Calculated properties

* P impurity occupying Si site 1 in the amorphous Ti$_{0.50}$Si$_{0.50}$ contact film on Si (sample 1, neighbouring atoms: 4 Ti and 1 Si): r²SCAN volume added by the dopant -1.77 Å³, energy left once the dopant is taken out 0.00039 eV, volume change left once the dopant is taken out, in size 0.013 Å³
* Ga for Si in plane 1 (site 3, with 4 Ti and 2 Si as neighbours) at a contact of amorphous Ti0.50Si0.50 on Si, sample 6: r²SCAN volume added by the dopant 4.47 Å³, energy left once the dopant is taken out 0.00050 eV, volume change left once the dopant is taken out, in size 0.18 Å³
* Ga-doped a-Ti$_{0.50}$(Si,Ge)0.50/Si$_{0.5}$Ge$_{0.5}$ contact stack (wide sample 3, dopant occupying Ge site 15 in the film, next to 6 Ti, 1 Ge and 1 Si): r²SCAN volume added by the dopant -0.799 Å³, energy left once the dopant is taken out 0.0011 eV, volume change left once the dopant is taken out, in size 0.070 Å³
* aluminum dopant replacing silicon at site 1 of plane 1, next to 3 Ti, 2 Ge and 1 Si atoms, at the interface between Si$_{0.5}$Ge$_{0.5}$ and amorphous Ti$_{0.62}$(Si,Ge)0.38 (sample 3): r²SCAN volume added by the dopant 3.81 Å³, energy left once the dopant is taken out 0.00046 eV, volume change left once the dopant is taken out, in size 0.0063 Å³
* Si/amorphous Ti$_{0.50}$Si$_{0.50}$ interface (sample 23) with In in place of Si at site 1 of layer 1 (neighboring atoms: 1 Ti and 4 Si): r²SCAN volume added by the dopant 4.24 Å³, energy left once the dopant is taken out 0.00034 eV, volume change left once the dopant is taken out, in size 0.078 Å³
* substitutional S on Si site 8 of plane 4, with 4 Si nearest neighbors, in wide sample 7 of an amorphous Ti$_{0.50}$Si$_{0.50}$ contact to Si: r²SCAN volume added by the dopant 1.15 Å³, energy left once the dopant is taken out 0.0028 eV, volume change left once the dopant is taken out, in size 0.061 Å³
* substitutional C on Ge site 3, coordinated by 3 Ti, 1 Ge and 1 Si, in atomic layer 1 of the Si$_{0.5}$Ge$_{0.5}$/amorphous Ti$_{0.50}$(Si,Ge)0.50 interface (sample 13): r²SCAN volume added by the dopant -6.65 Å³, energy left once the dopant is taken out 0.00067 eV, volume change left once the dopant is taken out, in size 0.079 Å³
* amorphous Ti$_{0.50}$(Si,Ge)0.50 contact to Si$_{0.5}$Ge$_{0.5}$ with Si replaced by B at film site 1 (sample 18, neighbouring atoms 1 Ti, 3 Ge and 1 Si): r²SCAN volume added by the dopant -11.0 Å³, energy left once the dopant is taken out 0.00059 eV, volume change left once the dopant is taken out, in size 0.13 Å³
* wide sample 1 of the Si/amorphous Ti$_{0.50}$Si$_{0.50}$ interface with As in place of Si at site 7 of layer 2 (surrounded by 2 Ti and 4 Si): r²SCAN volume added by the dopant 4.15 Å³, energy left once the dopant is taken out -0.00024 eV, volume change left once the dopant is taken out, in size 0.099 Å³
* sample 3 of the contact of amorphous Pt$_{0.50}$Si$_{0.50}$ on silicon with Si replaced by P at plane 3, site 1 (4 Si neighbours): r²SCAN volume added by the dopant -1.63 Å³, energy left once the dopant is taken out 0.00042 eV, volume change left once the dopant is taken out, in size 0.010 Å³
* As dopant occupying Si site 1 in layer 3 of an amorphous Ti$_{0.50}$(Si,Ge)0.50 contact to Si$_{0.5}$Ge$_{0.5}$ (3 Ge and 1 Si nearest neighbors, sample 7): r²SCAN volume added by the dopant 2.95 Å³, energy left once the dopant is taken out 0.00011 eV, volume change left once the dopant is taken out, in size 0.11 Å³
* S dopant occupying Si site 1 in layer 4 of an amorphous Ti$_{0.33}$(Si,Ge)0.67 contact to Si$_{0.5}$Ge$_{0.5}$ (1 Ge and 3 Si nearest neighbors, sample 4): r²SCAN volume added by the dopant 6.11 Å³, energy left once the dopant is taken out 0.00064 eV, volume change left once the dopant is taken out, in size 0.080 Å³
* Sb for Ge in plane 5 (site 3, with 3 Ge and 1 Si as neighbours) at a contact of amorphous Ti0.50(Si,Ge)0.50 on Si0.5Ge0.5, sample 9: r²SCAN volume added by the dopant 12.6 Å³, energy left once the dopant is taken out 0.0023 eV, volume change left once the dopant is taken out, in size 0.91 Å³
* Se_Si at the a-Ti$_{0.50}$(Si,Ge)0.50/Si$_{0.5}$Ge$_{0.5}$ interface (wide sample 3, layer 5, site 3, nearest neighbors: 1 Ge, 3 Si): r²SCAN volume added by the dopant 7.62 Å³, energy left once the dopant is taken out 0.00036 eV, volume change left once the dopant is taken out, in size 0.24 Å³
* In_Ge at the a-Ti$_{0.50}$(Si,Ge)0.50/Si$_{0.5}$Ge$_{0.5}$ contact (plane 5, site 3, 2 Ge + 2 Si neighbours, sample 10): r²SCAN volume added by the dopant 3.69 Å³, energy left once the dopant is taken out 0.00046 eV, volume change left once the dopant is taken out, in size 0.45 Å³
* Sn for Ge in plane 3 (site 4, with 4 Si as neighbours) at a contact of amorphous Ni0.50(Si,Ge)0.50 on Si0.5Ge0.5, sample 2: r²SCAN volume added by the dopant 6.22 Å³, energy left once the dopant is taken out -0.0031 eV, volume change left once the dopant is taken out, in size 0.30 Å³